Simulation summary

compound  space group  case  theory  remark  result
ZrTi3C2Se2  P3m1  neutral Se interstitial, 32-atom cell, from the pure elements  GGA-PBEsol  -  energy of formation 6.36 eV
FeCo8  I4/mmm  -  PET-OMat-S (machine-learned potential)  -  elastic stiffness c44 128.9 GPa; Hill-averaged Poisson ratio 0.286; longitudinal wave speed c_L in a polycrystal 5.718 km/s; isotropic aggregate V_S 3.129 km/s; Debye characteristic temperature from elastic data 467.6 K
Pt2Cu  Cmcm  (001) surface, 7.7 Å film  r2SCAN+SOC  -  DOS within ~0.2 eV of E_F 0.964 states/eV per atom
Mg4ZrAg5  P4/mmm  (101) surface, 12.4 Å film  GGA-PBEsol  -  specific surface energy 1.28 J/m^2
Sc₅In₄Ga  P4/mmm  Sc_Ga⁰ defect, 40-atom supercell, referenced to the pure elements  r2SCAN meta-GGA  -  energy of formation 1.59 eV
MgAu2AgAl2  P-3m1  (10-10) surface, 15.5 Å film  GGA-PBEsol  -  DOS within ~0.2 eV of E_F 0.338 states/eV per atom
Au₃Sb₂  Pbam  (010) slab, d_slab = 16.8 Å  r2SCAN+SOC  -  workfunction 4.69 eV
Ni₂Cu₄Al  R3m  -  r2SCAN meta-GGA  -  DOS within ~0.2 eV of E_F 0.584 states/eV per atom; largest local magnetic moment (spin contribution) 0.479 μ_B
MgGaNO  Pca2₁  (100) slab, d_slab = 14.0 Å  r2SCAN+SOC  -  electron affinity (EA) 3.05 eV
PtTe  R-3m  Mg substituting for Pt, 3.85% Mg  DFT-LDA  doubtful: the k-mesh, or the interpolation on it, may be too coarse  DOS within ~0.4 eV of E_F 0.468 states/eV per atom
PuTe  Fm-3m  (110) surface, 8.7 Å film  DFT-LDA  -  DOS within ~0.2 eV of E_F 4.655 states/eV per atom; spin polarization ratio near the Fermi energy 94.16 %; largest local magnetic moment (spin contribution) 5.351 μ_B
Cu2ZnIn2S5  P1  Si substituting for In (site 1 of 2), 1 in 8  DFT-LDA  doubtful: it includes the strain energy of another functional's geometry  substitution energy 0.98 eV
TaNi₄Ga  C2/m  (100) slab, d_slab = 8.5 Å  DFT-LDA  -  DOS within ~0.2 eV of E_F 0.668 states/eV per atom
Fe₂Co₂Ni  R3m  (112̄0) slab, d_slab = 6.2 Å  r2SCAN meta-GGA  -  DOS within ~0.2 eV of E_F 0.717 states/eV per atom; spin polarization ratio near the Fermi energy -60.99 %; largest local magnetic moment (spin contribution) 3.215 μ_B
CaRhSi  P4/nmm  Ni_Si defect, 1-in-8 replacement  BEEF-vdW  -  DOS within ~0.4 eV of E_F 0.503 states/eV per atom
WMoSeTe₃  Pmn2₁  -  MVS  -  conduction-band effective mass 0.66 m₀